Computed values

compound	symmetry	case	theory	remark	result
IrCuAl2	Cmme, orthorhombic	-	r2SCAN+SOC	-	density of states within about 0.4 eV of the Fermi level 0.088 states/eV per atom
ordered Ta0.75Nb0.25Se2	P-3m1, trigonal	-	HSE06+D3(BJ)	-	density of states within about 0.4 eV of the Fermi level 0.398 states/eV per atom; energy of mixing from TaSe2 and NbSe2 in the P-3m1 structure -1.335 meV/atom
Zn3Ga5	R-3m, rhombohedral	Ag replacing Zn, 1 in every 12 substituted	HSE12s	doubtful	density of states within about 0.4 eV of the Fermi level 0.314 states/eV per atom
Pt7Ag5	Pmm2, orthorhombic	neutral missing Pt atom (site 2 of 5), supercell of 36 atoms	PBEsol	-	density of states within about 0.4 eV of the Fermi level 0.730 states/eV per atom
Mg2Ir5GaB2	P4/mbm, tetragonal	Co replacing Ir (4-fold site), 1 in every 20 substituted	HSE06	doubtful	density of states within about 0.4 eV of the Fermi level 0.202 states/eV per atom
FeMnPtPd2Ni3	Pm, monoclinic	-	HSE06	doubtful: the cell isn't fully relaxed	density of states within about 0.4 eV of the Fermi level 0.381 states/eV per atom; spin polarisation near the Fermi level -35.69 %; largest spin moment on one atom 4.263 μB
Zr3Se2Te4	P-3m1, trigonal	neutral missing Zr atom (next to 6 Te), supercell of 36 atoms	LDA	-	density of states within about 0.4 eV of the Fermi level 0.422 states/eV per atom
MnAu2	Pnma	Mo substituting for Mn, 1 in 8	HISS	-	density of states within about 0.4 eV of the Fermi level 0.271 states/eV per atom; spin polarisation near the Fermi level 5.73 %; net spin moment of the cell 1.372 μB; largest spin moment on one atom 4.568 μB
Ta4W3Ir	Pmmm	Nb substituting for Ta (next to 2 Ir and 6 W), 1 in 16	PBEsol	-	density of states within about 0.4 eV of the Fermi level 0.522 states/eV per atom
Au2CuSn4	C2/m, monoclinic	neutral missing Sn atom (5-fold site), supercell of 28 atoms	r2SCAN	-	density of states within about 0.4 eV of the Fermi level 0.384 states/eV per atom
Hf2Zr5C7	R-3m, rhombohedral	-	LDA	-	density of states within about 0.4 eV of the Fermi level 0.161 states/eV per atom
FeCoSn4	I422	neutral Co vacancy, 24-atom cell	HSE06	-	density of states within about 0.4 eV of the Fermi level 0.312 states/eV per atom; spin polarisation near the Fermi level 8.06 %; net spin moment of the cell 13.81 μB; largest spin moment on one atom 2.916 μB
FeCoPd2P2	P-4m2, tetragonal	Li replacing Pd, 1 in every 8 substituted	r2SCAN-L	-	density of states within about 0.4 eV of the Fermi level 0.558 states/eV per atom
ZrTiSe2Te2	-	As substituting for Te (site 4 of 4) in a sheet, 1 in 12	r2SCAN	-	density of states within about 0.4 eV of the Fermi level 0.210 states/eV per atom
cubic Laves phase TiCo2	-	-	r2SCAN	-	density of states within about 0.4 eV of the Fermi level 1.320 states/eV per atom
infinite-layer CaCuO2	-	W replacing Cu, 1 in every 8 substituted	LDA	-	density of states within about 0.4 eV of the Fermi level 0.198 states/eV per atom
CaZn11	I41/amd	-	LDA	-	density of states within about 0.4 eV of the Fermi level 0.197 states/eV per atom
Zr4ZnGa	I422, tetragonal	-	LDA	-	density of states within about 0.4 eV of the Fermi level 1.031 states/eV per atom
Ca5Pt2	P-1, triclinic	Y replacing Ca (10-fold site), 1 in every 20 substituted	optB88-vdW	-	density of states within about 0.4 eV of the Fermi level 0.581 states/eV per atom
Yb2Au2Pb	P4/mbm, tetragonal	As replacing Pb, 1 in every 6 substituted	r2SCAN+SOC	doubtful: the average over energy may be far from the value at the Fermi level itself, and can even change the other way	density of states within about 0.4 eV of the Fermi level 3.923 states/eV per atom
BaPd4SnP2	P4/mmm, tetragonal	neutral missing Ba atom, supercell of 32 atoms	HSE06	-	density of states within about 0.4 eV of the Fermi level 0.469 states/eV per atom
TiMo2TaS8	P-6m2	Se substituting for S (site 1 of 4), 4.17% Se	r2SCAN+SOC	-	density of states within about 0.4 eV of the Fermi level 0.296 states/eV per atom
PtAl3	Cmcm	-	HSE12	-	density of states within about 0.4 eV of the Fermi level 0.218 states/eV per atom
Y6RuRh5	Cmmm	neutral Ru-on-Y antisite (next to 6 Rh and 2 Ru), 36-atom cell	r2SCAN+SOC	-	density of states within about 0.4 eV of the Fermi level 0.551 states/eV per atom
Ge5Si2C	Cm, monoclinic	-	GAM	-	density of states within about 0.4 eV of the Fermi level 0.055 states/eV per atom
Ta5Ti	P-6m2	-	PBEsol	-	density of states within about 0.4 eV of the Fermi level 1.118 states/eV per atom
ordered ScP0.5As0.5	P4/mmm, tetragonal	neutral As antisite on the P site, supercell of 32 atoms	v2-sregTM	-	density of states within about 0.4 eV of the Fermi level 0.127 states/eV per atom
SrB2NbO6	R-3, rhombohedral	neutral missing O atom, supercell of 30 atoms	BEEF-vdW	-	density of states within about 0.4 eV of the Fermi level 0.401 states/eV per atom
CaZnSn	P63mc, hexagonal	In replacing Sn, 1 in every 8 substituted	r2SCAN+SOC	-	density of states within about 0.4 eV of the Fermi level 0.145 states/eV per atom
Ti4Mo4C3N5	P3m1, trigonal	B replacing N (site 3 of 5), doped with 6.67% boron	HSE12s	-	density of states within about 0.4 eV of the Fermi level 0.410 states/eV per atom
TiNb2Ru3	P4/mmm, tetragonal	Zr replacing Ti, 1 in every 4 substituted	PBEsol	-	density of states within about 0.4 eV of the Fermi level 0.932 states/eV per atom
cubic Laves phase TaCr2	-	Cd replacing Ta, 1 in every 8 substituted	LDA (VWN)	-	density of states within about 0.4 eV of the Fermi level 0.895 states/eV per atom